Simulation summary

With DFT-PBEsol, we obtain for CuRbF6 in R-3, #148 a formation energy from the elements of -1.4 eV atom⁻¹.